Relaxed structures from a DFT study of these cases:
- a Si vacancy with added 3 H near the interface of Si4O5N2 on Si(001)
- a Si vacancy near the interface of Si4O5N2 on Si(001)

They can include metastable forms and reference structures, such as a clean host or a free molecule. Learned potentials proposed many of the starting structures, and made any amorphous part.

A periodic cell (H9N22O54Si153, charge +3), relaxed in r2SCAN:
238
Lattice="11.5491 0 0 0 11.5491 0 -0.5436 -0.5228 28.8671" pbc="T T T"
O 10.9 7.302 0.171
O 0.386 11.345 0.313
O 3.3 11.326 0.343
Si 10.289 11.423 0.483
Si 2.189 3.545 0.629
Si 9.284 3.852 0.58
O 5.149 6.016 0.596
Si 4.575 7.53 0.646
Si 4.946 11.257 0.616
Si 5.2 3.277 0.813
Si 9.451 7.447 0.997
Si 2.27 7.581 1.002
Si 1.837 11.347 1.118
Si 9.547 1.789 1.815
O 5.557 8.074 1.832
Si 5.466 5.23 2.037
Si 1.779 5.517 2.015
Si 9.53 9.581 1.955
Si 5.489 1.459 2.141
Si 1.822 1.829 2.239
Si 9.356 5.523 2.24
Si 5.528 9.657 2.294
Si 1.804 9.405 2.38
Si 7.581 1.716 3.267
Si 11.338 1.857 3.408
Si 7.375 5.603 3.424
Si 11.389 5.552 3.415
Si 7.608 9.656 3.394
Si 3.633 5.543 3.492
Si 11.318 9.461 3.501
Si 3.69 1.717 3.62
Si 3.671 9.557 3.735
Si 7.491 3.647 4.737
Si 7.489 7.61 4.702
Si 7.579 -0.068 4.827
Si 11.352 7.495 4.799
Si 11.353 11.443 4.787
Si 3.69 3.678 4.913
Si 11.367 3.704 4.86
Si 3.692 7.495 4.863
Si 3.639 11.436 5.051
Si 9.401 7.53 6.121
Si 9.468 -0.107 6.202
Si 1.738 3.68 6.228
Si 5.638 3.667 6.208
Si 9.407 3.699 6.161
Si 1.729 7.532 6.17
Si 5.632 7.551 6.172
Si 1.658 11.433 6.249
Si 5.654 11.421 6.221
Si 5.64 5.622 7.539
Si 9.419 5.632 7.529
Si 1.714 9.467 7.523
Si 5.613 9.469 7.541
Si 9.447 9.466 7.503
Si 1.724 1.781 7.605
Si 5.621 1.765 7.587
Si 9.455 1.797 7.575
Si 1.745 5.627 7.563
Si 3.679 1.756 8.911
Si 7.528 1.765 8.937
Si 3.696 5.635 8.902
Si 7.529 5.631 8.933
Si 11.354 5.637 8.909
Si 3.65 9.488 8.859
Si 7.533 9.468 8.896
Si 11.358 9.477 8.891
Si 11.368 1.782 8.953
Si 3.689 3.682 10.246
Si 3.662 7.591 10.243
Si -0.16 -0.168 10.289
Si 3.67 -0.171 10.259
Si 7.532 -0.175 10.279
Si -0.164 3.709 10.278
Si 7.516 3.693 10.266
Si -0.164 7.582 10.263
Si 7.527 7.566 10.281
Si 5.582 -0.169 11.624
Si 9.457 -0.171 11.634
Si 9.443 3.647 11.592
Si 1.781 3.674 11.623
Si 5.591 3.707 11.63
Si 5.568 7.649 11.622
Si 9.468 7.594 11.621
Si 1.779 -0.179 11.661
Si 1.755 7.559 11.653
Si 9.487 5.6 12.838
Si 5.503 5.699 12.892
Si 5.6 1.747 12.965
Si 9.435 1.741 12.995
Si 1.756 1.756 13.015
Si 1.775 5.592 12.968
Si 9.455 9.497 13.042
Si 1.835 9.465 13.067
Si 5.635 9.532 13.088
Si 7.516 5.789 14.038
Si -0.193 5.427 14.244
Si -0.193 1.666 14.364
Si 7.501 1.738 14.353
Si 3.705 1.803 14.355
Si 3.648 5.727 14.416
Si -0.14 9.414 14.355
Si 3.74 9.459 14.53
Si 7.571 9.641 14.498
Si 7.335 3.867 15.274
Si -0.101 7.367 15.48
Si 7.584 7.569 15.57
Si 3.699 3.745 15.723
Si -0.195 -0.248 15.787
Si 3.747 -0.068 15.787
Si 11.213 3.543 15.765
Si 3.806 7.54 15.94
Si 7.648 0.013 16.027
H 1.188 7.215 16.225
Si 9.055 3.865 16.753
Si 5.662 4.442 16.827
Si 9.531 7.083 16.765
Si 5.841 6.795 16.924
Si 1.744 0.07 17.027
H 1.713 1.712 17
Si 1.726 3.396 16.957
Si 5.605 0.03 17.256
N 9.319 5.434 17.404
Si 9.687 -0.031 17.472
O 8.33 2.763 17.788
O 5.388 10.145 18.127
H 0.053 7.974 18.22
O 0.999 8.267 18.246
H 3.471 8.213 18.348
N 5.664 1.372 18.421
O 6.087 3.972 18.374
N 9.866 7.639 18.422
O 10.279 1.128 18.512
O 1.962 3.651 18.542
O 6.311 6.982 18.491
O 9.483 10.236 18.453
Si 6.934 2.605 18.623
Si 9.728 5.989 18.949
O 3.309 8.708 19.215
Si 1.856 0.002 19.433
O 11.163 5.437 19.449
Si 9.398 8.947 19.429
Si 4.469 10.022 19.452
N 3.582 -0.072 19.577
Si 1.592 8.484 19.714
Si 4.572 1.359 19.8
Si 7.155 7.028 19.883
Si 10.858 1.354 20.032
N 1.05 1.509 19.974
N 7.818 8.638 20.005
O 7.438 2.284 20.111
Si 1.942 3.047 20.072
N 8.509 5.907 20.112
N 1.274 10.095 20.252
N 3.501 2.531 20.584
O 1.347 7.139 20.626
O 10.436 9.056 20.733
O 5.362 9.599 20.71
O 7.505 -0.345 20.778
Si 0.445 5.706 20.821
O 10.565 0.027 20.897
O 10.162 2.543 20.88
H 6.143 6.802 20.914
O 1.369 4.331 20.962
Si 6.982 9.697 21.046
Si 7.069 1.157 21.241
N 5.385 1.156 21.342
Si -0.129 10.268 21.271
Si 9.018 5.64 21.742
N 10.759 5.88 22.027
H 2.925 0.509 22.075
Si 3.902 1.604 22.095
O 8.625 4.148 22.225
Si 9.272 2.671 22.268
O 8.042 1.611 22.442
O 8.083 6.704 22.522
O 7.244 9.246 22.579
O 0.425 10.456 22.769
Si 7.199 7.794 23.319
O 5.616 7.399 23.364
O 10.211 2.433 23.547
O 3.962 2.043 23.654
Si 10.966 6.17 23.732
H 1.178 4.65 23.801
O 10.821 7.755 24.076
H 7.065 4.373 24.337
N 0.86 5.46 24.319
O 3.213 8.1 24.339
Si 0.986 10.935 24.251
O 2.51 -0.052 24.367
O 9.63 5.545 24.428
Si 4.688 7.504 24.692
O 0.078 0.612 24.758
Si 3.581 1.042 24.931
N 7.828 7.747 24.908
Si 10.462 1.7 24.971
N 7.098 4.956 25.161
N 0.872 9.503 25.161
Si 8.377 6.082 25.315
O 4.909 0.267 25.429
O 4.581 6.023 25.379
Si 10.899 8.768 25.353
O 9.782 9.93 25.411
O 9.17 0.935 25.575
Si 2.193 8.516 25.555
N 5.372 8.614 25.817
O 10.901 2.853 25.997
Si 1.347 5.561 25.979
Si 7.054 8.829 26.029
N 7.264 10.55 26.018
O 3.021 1.958 26.135
Si 5.723 5.145 26.163
O 1.798 7.091 26.219
Si 8.888 11.027 26.224
O 2.473 4.479 26.408
Si 5.933 -0.083 26.656
O 10.859 7.933 26.73
O 2.961 9.391 26.663
N 5.095 3.67 26.791
N 8.867 6.151 26.939
Si 3.4 3.292 27.011
N 0.008 5.278 27.03
Si 4.455 9.099 27.171
O 6.492 1.294 27.304
Si -0.41 3.647 27.372
O 6.284 6.032 27.415
Si 10.45 6.525 27.432
O 7.453 8.379 27.545
O 9.23 11.031 27.818
Si 6.086 2.753 27.914
Si 7.617 6.792 27.938
N 5.101 10.535 27.887
O 0.727 2.825 28.169
O 4.373 7.887 28.221
O 9.925 3.645 28.409
O 7.447 3.444 28.454
H 1.2 7.316 28.52
N 3.191 2.978 28.731

A periodic cell (H9N22O54Si153, charge +3), relaxed in r2SCAN:
238
Lattice="11.5491 0 0 0 11.5491 0 -0.5436 -0.5228 28.8671" pbc="T T T"
O 10.906 7.303 0.166
O 0.389 11.343 0.314
O 3.303 11.324 0.345
Si 10.292 11.422 0.482
Si 2.192 3.545 0.628
Si 9.288 3.851 0.575
O 5.154 6.017 0.596
Si 4.577 7.529 0.647
Si 4.948 11.258 0.616
Si 5.202 3.278 0.81
Si 9.458 7.444 0.994
Si 2.272 7.579 1.001
Si 1.839 11.345 1.119
Si 9.55 1.788 1.813
O 5.56 8.073 1.832
Si 5.47 5.229 2.036
Si 1.782 5.515 2.016
Si 9.532 9.578 1.954
Si 5.49 1.46 2.14
Si 1.825 1.828 2.238
Si 9.361 5.52 2.237
Si 5.53 9.656 2.295
Si 1.806 9.402 2.38
Si 7.583 1.714 3.266
Si 11.34 1.854 3.406
Si 11.392 5.548 3.414
Si 7.38 5.599 3.422
Si 7.611 9.652 3.394
Si 3.636 5.54 3.492
Si 11.319 9.457 3.5
Si 3.692 1.715 3.62
Si 3.672 9.554 3.735
Si 7.493 3.644 4.736
Si 7.492 7.606 4.701
Si 7.581 -0.071 4.826
Si 11.353 7.491 4.798
Si 11.354 11.44 4.785
Si 3.691 3.675 4.914
Si 11.369 3.7 4.86
Si 3.694 7.492 4.863
Si 3.639 11.432 5.05
Si 9.402 7.526 6.121
Si 9.469 -0.112 6.2
Si 1.738 3.675 6.228
Si 5.639 3.662 6.208
Si 9.409 3.694 6.161
Si 1.729 7.527 6.169
Si 5.633 7.546 6.171
Si 1.658 11.428 6.247
Si 5.654 11.416 6.22
Si 5.64 5.617 7.539
Si 9.42 5.627 7.529
Si 1.713 9.462 7.522
Si 5.613 9.464 7.54
Si 9.447 9.461 7.502
Si 1.723 1.775 7.604
Si 5.62 1.759 7.587
Si 9.455 1.791 7.575
Si 1.744 5.623 7.563
Si 3.676 1.749 8.91
Si 7.529 1.756 8.936
Si 3.695 5.629 8.902
Si 7.529 5.626 8.933
Si 11.354 5.631 8.91
Si 3.648 9.482 8.857
Si 7.533 9.462 8.894
Si 11.358 9.472 8.891
Si 11.368 1.775 8.954
Si 3.685 3.674 10.244
Si 3.66 7.586 10.243
Si -0.16 -0.175 10.291
Si 3.667 -0.179 10.258
Si 7.532 -0.184 10.281
Si -0.165 3.702 10.279
Si 7.514 3.685 10.263
Si -0.165 7.577 10.264
Si 7.526 7.561 10.281
Si 5.578 -0.178 11.62
Si 9.457 -0.181 11.639
Si 9.439 3.636 11.59
Si 1.779 3.666 11.625
Si 5.588 3.697 11.624
Si 5.567 7.644 11.62
Si 9.467 7.589 11.622
Si 1.777 -0.187 11.665
Si 1.754 7.553 11.654
Si 9.478 5.591 12.833
Si 5.497 5.689 12.882
Si 1.756 1.748 13.018
Si 5.596 1.737 12.961
Si 9.431 1.733 12.997
Si 1.773 5.586 12.969
Si 1.838 9.456 13.073
Si 5.632 9.527 13.087
Si 9.457 9.487 13.052
Si 7.505 5.779 14.032
Si -0.202 5.406 14.237
Si -0.195 1.656 14.364
Si 7.493 1.728 14.351
Si 3.707 1.793 14.358
Si 3.649 5.72 14.413
Si -0.133 9.41 14.37
Si 3.742 9.451 14.537
Si 7.565 9.639 14.5
Si 7.324 3.857 15.266
Si -0.173 7.346 15.473
Si 7.56 7.563 15.557
Si 3.701 3.74 15.719
Si -0.196 -0.251 15.797
Si 3.753 -0.076 15.795
Si 11.205 3.533 15.765
Si 3.803 7.528 15.942
Si 7.644 0.01 16.033
H 1.11 7.102 16.234
Si 9.041 3.853 16.745
Si 5.66 4.445 16.828
Si 9.48 7.081 16.782
Si 1.725 3.392 16.945
Si 5.834 6.798 16.932
Si 1.747 0.073 17.029
H 1.72 1.715 16.986
Si 5.606 0.03 17.273
N 9.279 5.42 17.395
Si 9.683 -0.031 17.479
H 0.987 7.737 17.595
O 8.321 2.749 17.781
O 1.044 8.522 18.161
O 5.395 10.157 18.164
N 5.66 1.383 18.426
O 6.088 3.979 18.375
N 9.754 7.622 18.419
O 10.277 1.131 18.515
O 1.963 3.66 18.529
O 6.298 7.007 18.498
H 3.56 8.204 18.455
O 9.469 10.242 18.458
Si 6.931 2.611 18.626
Si 9.674 5.986 18.942
O 3.36 8.709 19.297
Si 1.855 0.025 19.428
O 11.113 5.419 19.425
Si 9.391 8.943 19.422
Si 4.484 10.049 19.498
N 3.58 -0.053 19.593
Si 1.589 8.526 19.664
Si 4.568 1.381 19.805
Si 7.142 7.055 19.894
Si 10.853 1.363 20.036
N 1.045 1.527 19.971
N 7.812 8.659 20.034
O 7.436 2.302 20.116
Si 1.937 3.064 20.062
N 8.47 5.901 20.123
N 1.262 10.114 20.229
O 1.315 7.142 20.493
N 3.495 2.553 20.585
O 10.436 9.06 20.725
O 7.518 -0.319 20.804
Si 0.415 5.716 20.775
O 5.375 9.65 20.763
O 10.566 0.039 20.905
O 10.153 2.552 20.882
O 1.356 4.356 20.935
H 6.123 6.835 20.92
Si 6.999 9.724 21.079
N 5.381 1.182 21.347
Si 7.066 1.181 21.253
Si -0.134 10.271 21.262
Si 9.01 5.654 21.74
N 10.758 5.902 22.008
H 2.916 0.535 22.077
Si 3.896 1.625 22.099
O 8.635 4.164 22.242
Si 9.273 2.685 22.275
O 8.031 1.641 22.457
O 8.088 6.722 22.529
O 7.264 9.273 22.612
O 0.439 10.451 22.756
Si 7.208 7.811 23.33
O 5.625 7.416 23.366
O 10.219 2.436 23.547
O 3.961 2.054 23.66
Si 10.97 6.183 23.717
H 1.201 4.679 23.776
O 10.82 7.767 24.062
Si 0.992 10.932 24.24
H 7.072 4.376 24.332
N 0.863 5.472 24.308
O 3.219 8.103 24.339
O 2.515 -0.05 24.363
O 9.64 5.556 24.425
O 0.08 0.607 24.746
Si 4.694 7.511 24.692
Si 3.583 1.044 24.931
N 7.833 7.749 24.918
Si 10.469 1.698 24.967
N 7.106 4.956 25.159
N 0.877 9.504 25.155
Si 8.384 6.085 25.314
Si 10.902 8.771 25.346
O 4.912 0.269 25.428
O 4.589 6.026 25.373
O 9.786 9.934 25.411
O 9.176 0.938 25.574
Si 2.196 8.517 25.553
N 5.376 8.617 25.822
O 10.914 2.848 25.993
Si 1.349 5.562 25.97
Si 7.057 8.831 26.037
N 7.268 10.552 26.022
O 3.023 1.956 26.139
Si 5.729 5.146 26.158
O 1.804 7.091 26.218
Si 8.892 11.029 26.224
O 2.475 4.479 26.397
Si 5.935 -0.081 26.655
O 10.863 7.929 26.719
O 2.962 9.393 26.664
N 5.097 3.672 26.787
N 8.871 6.149 26.939
Si 3.403 3.294 27.006
N 0.011 5.277 27.022
Si 4.456 9.101 27.173
O 6.495 1.296 27.302
Si -0.405 3.646 27.366
O 6.287 6.032 27.412
Si 10.455 6.525 27.426
O 7.456 8.379 27.552
O 9.235 11.033 27.818
Si 6.088 2.755 27.911
Si 7.622 6.79 27.938
N 5.102 10.538 27.887
O 0.73 2.826 28.169
O 4.373 7.889 28.222
O 9.926 3.642 28.399
O 7.448 3.446 28.454
H 1.204 7.311 28.518
N 3.194 2.982 28.729

A periodic cell (H9N22O54Si153, net moment 1 μB), relaxed in r2SCAN:
238
Lattice="11.5491 0 0 0 11.5491 0 -0.5436 -0.5228 28.8671" pbc="T T T"
O 10.904 7.306 0.169
O 0.391 11.35 0.288
O 3.303 11.326 0.316
Si 10.297 11.424 0.486
Si 2.193 3.555 0.631
Si 9.293 3.853 0.584
O 5.148 6.024 0.585
Si 4.57 7.535 0.646
Si 4.946 11.253 0.62
Si 5.204 3.287 0.82
Si 9.457 7.454 1.005
Si 2.268 7.589 1.004
Si 1.842 11.35 1.108
Si 9.557 1.79 1.806
O 5.551 8.072 1.833
Si 5.467 5.238 2.032
Si 1.782 5.523 2.001
Si 9.543 9.587 1.953
Si 5.485 1.458 2.126
Si 1.831 1.828 2.215
Si 9.359 5.526 2.236
Si 5.529 9.663 2.281
Si 1.813 9.423 2.368
Si 7.58 1.72 3.258
Si 11.35 1.858 3.402
Si 7.375 5.61 3.421
Si 11.397 5.559 3.414
Si 7.61 9.655 3.385
Si 3.636 5.558 3.489
Si 11.333 9.456 3.503
Si 3.691 1.724 3.615
Si 3.682 9.565 3.73
Si 7.491 3.649 4.728
Si 7.49 7.614 4.702
Si 7.578 -0.065 4.814
Si 11.376 3.704 4.846
Si 11.352 7.497 4.799
Si 11.359 11.447 4.775
Si 3.692 3.686 4.899
Si 3.691 7.509 4.86
Si 3.636 11.448 5.038
Si 9.414 3.7 6.15
Si 9.405 7.528 6.125
Si 9.473 -0.107 6.187
Si 1.742 3.682 6.224
Si 5.634 3.671 6.202
Si 1.731 7.531 6.175
Si 5.63 7.553 6.174
Si 1.665 11.434 6.244
Si 5.65 11.426 6.212
Si 5.643 5.623 7.541
Si 9.418 5.626 7.53
Si 1.708 9.471 7.524
Si 5.61 9.478 7.539
Si 9.444 9.472 7.498
Si 1.723 1.782 7.601
Si 5.617 1.769 7.58
Si 9.454 1.797 7.56
Si 1.743 5.626 7.567
Si 3.676 1.756 8.914
Si 7.53 1.767 8.922
Si 11.366 1.78 8.947
Si 3.695 5.631 8.908
Si 7.53 5.621 8.935
Si 11.354 5.63 8.916
Si 3.646 9.492 8.863
Si 7.534 9.475 8.89
Si 11.358 9.481 8.892
Si 3.658 7.593 10.248
Si -0.167 -0.164 10.295
Si 3.663 -0.168 10.27
Si 7.528 -0.161 10.275
Si -0.172 3.696 10.285
Si 3.684 3.679 10.258
Si 7.514 3.68 10.272
Si -0.173 7.585 10.264
Si 7.524 7.568 10.267
Si 5.587 -0.162 11.623
Si 9.448 -0.164 11.64
Si 9.438 3.629 11.603
Si 1.771 3.666 11.634
Si 5.593 3.691 11.637
Si 5.58 7.645 11.606
Si 9.457 7.591 11.61
Si 1.77 -0.173 11.676
Si 1.747 7.564 11.652
Si 9.478 5.596 12.826
Si 5.507 5.696 12.88
Si 5.584 1.739 12.993
Si 9.445 1.732 13.029
Si 1.755 1.756 13.045
Si 1.746 5.595 12.967
Si 9.438 9.493 13.031
Si 1.815 9.466 13.079
Si 5.639 9.533 13.071
Si 7.518 5.771 14.031
Si -0.224 5.433 14.246
Si -0.185 1.675 14.412
Si 7.493 1.72 14.371
Si 3.698 1.807 14.404
Si 3.65 5.704 14.361
Si -0.175 9.436 14.354
Si 3.76 9.507 14.495
Si 7.567 9.627 14.496
Si 7.342 3.857 15.277
Si -0.171 7.385 15.468
Si 7.576 7.548 15.573
Si 3.664 3.781 15.725
Si -0.157 -0.26 15.815
Si 3.722 -0.08 15.828
Si 11.244 3.578 15.787
Si 3.883 7.555 15.848
Si 7.629 -0.016 16.048
H 1.045 7.224 16.283
Si 9.066 3.861 16.752
Si 5.653 4.445 16.806
Si 9.505 7.086 16.773
H 2.777 7.538 16.829
Si 5.855 6.797 16.926
H 1.767 1.803 17.017
Si 1.739 3.325 17.002
Si 1.772 11.183 17.07
Si 5.58 -0.034 17.301
N 9.308 5.432 17.419
Si 9.695 -0.042 17.466
O 8.316 2.761 17.782
O 5.356 10.108 18.183
H 0.123 7.928 18.313
O 1.077 8.145 18.319
N 5.664 1.346 18.432
O 6.063 3.956 18.355
N 9.846 7.64 18.431
O 10.251 1.124 18.518
O 6.321 6.966 18.496
O 9.481 10.233 18.458
Si 6.915 2.594 18.611
O 1.97 3.74 18.579
Si 9.729 5.995 18.957
Si 1.847 -0.042 19.404
Si 9.393 8.95 19.437
O 11.158 5.446 19.473
O 3.339 8.692 19.483
Si 4.398 9.932 19.509
N 3.572 -0.088 19.602
Si 4.555 1.322 19.798
Si 1.737 8.462 19.753
N 1.048 1.507 19.941
Si 7.151 7.043 19.885
Si 10.867 1.351 20.021
N 7.808 8.649 20.007
O 7.424 2.307 20.11
Si 1.937 3.051 20.06
N 8.507 5.918 20.125
N 1.228 10.082 20.25
N 3.498 2.525 20.587
O 1.361 7.125 20.704
O 7.541 -0.324 20.791
Si 0.468 5.716 20.83
O 10.378 9.071 20.773
O 5.388 9.66 20.765
O 10.563 0.047 20.918
O 10.161 2.547 20.871
H 6.15 6.811 20.925
O 1.351 4.311 20.999
Si 6.989 9.724 21.047
Si 7.064 1.17 21.233
Si -0.139 10.266 21.256
N 5.384 1.156 21.352
Si 9.027 5.643 21.74
N 10.759 5.877 22.038
H 2.922 0.512 22.094
Si 3.896 1.607 22.083
O 8.635 4.154 22.237
Si 9.275 2.672 22.253
O 8.032 1.633 22.442
O 8.096 6.693 22.552
O 7.285 9.259 22.584
O 0.397 10.457 22.779
Si 7.219 7.811 23.313
O 5.633 7.417 23.367
O 10.211 2.425 23.541
O 3.958 2.051 23.651
Si 10.968 6.172 23.727
H 1.262 4.734 23.751
O 10.815 7.757 24.082
Si 0.98 10.936 24.237
H 7.075 4.392 24.33
N 0.865 5.47 24.321
O 3.221 8.101 24.341
O 2.505 -0.048 24.375
O 9.649 5.547 24.458
Si 4.7 7.514 24.688
O 0.082 0.613 24.775
Si 3.58 1.051 24.92
N 7.835 7.757 24.913
Si 10.464 1.703 24.964
N 7.109 4.962 25.164
N 0.877 9.505 25.161
Si 8.386 6.095 25.317
O 4.907 0.273 25.425
O 4.594 6.03 25.374
Si 10.904 8.772 25.352
O 9.787 9.935 25.419
O 9.172 0.94 25.576
Si 2.198 8.52 25.552
N 5.377 8.621 25.818
O 10.897 2.858 25.994
Si 1.353 5.566 25.976
Si 7.058 8.837 26.029
N 7.266 10.558 26.015
O 3.029 1.968 26.132
Si 5.733 5.151 26.163
O 1.809 7.096 26.225
Si 8.89 11.032 26.228
O 2.483 4.489 26.404
Si 5.929 -0.077 26.653
O 10.866 7.939 26.732
O 2.968 9.397 26.658
N 5.102 3.678 26.79
N 8.87 6.163 26.943
Si 3.406 3.299 27.013
N 0.011 5.284 27.023
Si 4.46 9.105 27.173
O 6.488 1.302 27.298
Si -0.405 3.652 27.368
O 6.292 6.041 27.413
Si 10.455 6.531 27.433
O 7.455 8.389 27.546
O 9.224 11.035 27.82
Si 6.089 2.76 27.921
Si 7.623 6.803 27.945
N 5.106 10.54 27.883
O 0.737 2.835 28.159
O 4.375 7.888 28.215
O 7.458 3.443 28.446
O 9.93 3.654 28.403
H 1.205 7.322 28.519
N 3.197 2.989 28.726

A periodic cell (H9N22O54Si153, net moment 1 μB), relaxed in r2SCAN:
238
Lattice="11.5491 0 0 0 11.5491 0 -0.5436 -0.5228 28.8671" pbc="T T T"
O 10.91 7.294 0.155
O 0.393 11.349 0.308
O 3.305 11.325 0.334
Si 10.297 11.418 0.492
Si 2.199 3.557 0.637
Si 9.298 3.848 0.578
O 5.153 6.022 0.598
Si 4.95 11.25 0.621
Si 4.576 7.533 0.652
Si 5.205 3.285 0.818
Si 9.465 7.445 0.99
Si 2.272 7.589 1.006
Si 1.845 11.351 1.12
Si 9.558 1.788 1.813
O 5.547 8.069 1.849
Si 5.471 5.234 2.04
Si 1.788 5.525 2.013
Si 9.545 9.576 1.957
Si 5.487 1.459 2.132
Si 1.833 1.831 2.229
Si 9.367 5.523 2.234
Si 5.529 9.661 2.292
Si 1.815 9.418 2.378
Si 7.581 1.721 3.265
Si 11.351 1.859 3.409
Si 7.384 5.608 3.424
Si 11.399 5.558 3.42
Si 7.613 9.654 3.393
Si 3.641 5.556 3.499
Si 11.332 9.457 3.51
Si 3.695 1.724 3.622
Si 3.681 9.564 3.741
Si 7.493 3.651 4.738
Si 7.492 7.612 4.71
Si 7.579 -0.065 4.823
Si 11.353 7.498 4.81
Si 11.359 11.447 4.787
Si 3.692 3.686 4.912
Si 11.375 3.706 4.858
Si 3.693 7.508 4.873
Si 3.637 11.448 5.051
Si 9.405 7.533 6.135
Si 9.473 -0.103 6.197
Si 1.742 3.684 6.234
Si 5.636 3.674 6.212
Si 9.413 3.704 6.161
Si 1.732 7.533 6.185
Si 5.632 7.555 6.185
Si 5.651 11.428 6.223
Si 1.665 -0.113 6.256
Si 9.417 5.63 7.541
Si 1.71 9.473 7.537
Si 9.443 9.477 7.508
Si 1.723 1.785 7.613
Si 5.615 1.774 7.593
Si 9.454 1.801 7.572
Si 1.741 5.628 7.578
Si 5.639 5.626 7.553
Si 5.61 9.481 7.551
Si 3.673 1.76 8.928
Si 7.529 1.771 8.934
Si 3.691 5.635 8.92
Si 7.528 5.63 8.944
Si 11.352 5.635 8.927
Si 3.647 9.495 8.876
Si 7.533 9.484 8.903
Si 11.355 9.485 8.901
Si 11.366 1.784 8.959
Si -0.167 -0.16 10.304
Si 3.66 -0.163 10.284
Si 7.525 -0.153 10.29
Si -0.173 3.7 10.296
Si 3.674 3.686 10.273
Si 7.51 3.688 10.277
Si -0.173 7.589 10.273
Si 3.657 7.595 10.261
Si 7.526 7.577 10.277
Si 5.581 -0.15 11.642
Si 9.432 3.635 11.607
Si 5.589 3.7 11.644
Si 9.458 7.601 11.624
Si 5.583 7.659 11.617
Si 1.765 -0.17 11.69
Si 9.45 -0.157 11.65
Si 1.762 3.673 11.658
Si 1.744 7.569 11.664
Si 9.485 5.601 12.829
Si 5.503 5.707 12.88
Si 9.438 1.742 13.033
Si 5.563 1.759 13.01
Si 1.738 5.608 12.987
Si 9.443 9.505 13.046
Si 1.742 1.756 13.061
Si 1.81 9.468 13.091
Si 5.635 9.543 13.086
Si 7.521 5.764 14.033
Si -0.238 5.449 14.276
Si -0.203 1.662 14.431
Si 7.486 1.705 14.378
Si 3.677 1.81 14.435
Si 3.657 5.716 14.368
Si -0.178 9.421 14.377
Si 3.755 9.502 14.507
Si 7.568 9.627 14.509
Si 7.327 3.842 15.267
Si -0.101 7.4 15.531
Si 7.618 7.541 15.564
Si 3.633 3.798 15.734
Si -0.18 -0.271 15.817
Si 3.718 -0.088 15.832
Si -0.276 3.561 15.8
Si 3.89 7.563 15.872
Si 7.621 -0.022 16.066
H 1.228 7.275 16.127
Si 9.066 3.84 16.743
Si 5.646 4.452 16.797
Si 9.547 7.082 16.804
Si 5.882 6.808 16.923
H 2.799 7.634 16.886
H 1.687 1.618 16.983
Si 1.728 0.118 17.07
Si 1.7 4.136 17.065
Si 5.567 -0.038 17.324
H 1.574 5.599 17.281
N 9.281 5.411 17.386
Si 9.695 -0.063 17.501
O 8.302 2.748 17.772
O 1.07 8.334 18.056
O 5.34 10.108 18.192
O 6.057 3.954 18.339
N 5.65 1.345 18.441
N 9.719 7.593 18.449
O 2.042 3.501 18.53
O 6.32 6.972 18.492
O 9.453 10.206 18.46
O 10.248 1.097 18.552
Si 6.903 2.591 18.615
Si 9.659 5.96 18.95
Si 1.825 -0.041 19.429
O 11.064 5.338 19.443
Si 9.394 8.92 19.448
Si 1.661 8.465 19.482
O 3.327 8.688 19.487
Si 4.369 9.913 19.523
N 3.556 -0.092 19.607
Si 4.538 1.31 19.813
Si 7.135 7.05 19.894
N 1.024 1.482 20.021
N 7.8 8.646 20.038
Si 10.851 1.32 20.071
O 7.41 2.311 20.115
Si 1.923 3.007 20.066
N 8.448 5.877 20.13
N 1.188 10.08 20.171
O 1.289 7.111 20.49
N 3.484 2.507 20.618
Si 0.438 5.723 20.732
O 7.539 -0.32 20.799
O 10.367 9.046 20.784
O 5.38 9.672 20.773
O 10.13 2.526 20.891
O 1.339 4.321 20.92
H 6.117 6.826 20.921
O 10.536 0.017 20.966
Si 6.979 9.73 21.057
Si 7.053 1.17 21.24
Si -0.129 10.233 21.226
N 5.377 1.146 21.362
Si 9.017 5.634 21.73
N 10.757 5.878 22
H 2.932 0.481 22.121
Si 3.89 1.589 22.097
Si 9.254 2.669 22.27
O 8.628 4.155 22.265
O 8.004 1.64 22.46
O 8.101 6.694 22.555
O 7.27 9.271 22.604
O 0.445 10.412 22.75
Si 7.22 7.812 23.307
O 5.636 7.405 23.373
O 10.192 2.422 23.558
O 3.953 2.04 23.668
H 1.374 4.867 23.679
Si 10.971 6.174 23.686
O 10.803 7.76 24.053
Si 0.989 10.907 24.208
H 7.072 4.396 24.314
N 0.862 5.471 24.308
O 2.509 -0.071 24.394
O 3.222 8.089 24.35
O 9.667 5.55 24.454
O 0.075 0.58 24.735
Si 4.702 7.506 24.687
Si 3.579 1.034 24.927
N 7.836 7.75 24.913
Si 10.473 1.678 24.957
N 7.116 4.952 25.158
N 0.878 9.488 25.158
Si 8.393 6.089 25.3
Si 10.904 8.757 25.331
O 4.911 0.262 25.435
O 4.597 6.021 25.378
O 9.787 9.919 25.427
O 9.184 0.928 25.596
Si 2.196 8.504 25.559
N 5.379 8.613 25.823
O 10.931 2.816 25.998
Si 1.352 5.555 25.958
Si 7.061 8.827 26.027
N 7.27 10.549 26.027
O 3.033 1.946 26.151
Si 5.739 5.142 26.155
O 1.821 7.077 26.239
Si 8.896 11.018 26.232
O 2.48 4.473 26.394
Si 5.935 -0.085 26.657
O 10.87 7.916 26.711
O 2.964 9.379 26.672
N 5.104 3.67 26.789
N 8.868 6.147 26.935
Si 3.407 3.29 27.006
N 0.01 5.266 27.008
Si 4.461 9.097 27.173
O 6.493 1.291 27.311
Si -0.399 3.635 27.357
O 6.292 6.024 27.416
Si 10.455 6.514 27.414
O 7.456 8.376 27.548
O 9.227 11.018 27.83
Si 6.089 2.753 27.917
Si 7.626 6.789 27.933
N 5.106 10.534 27.89
O 0.733 2.832 28.18
O 4.39 7.889 28.23
O 9.926 3.637 28.387
O 7.452 3.439 28.459
H 1.204 7.32 28.523
N 3.198 2.992 28.73
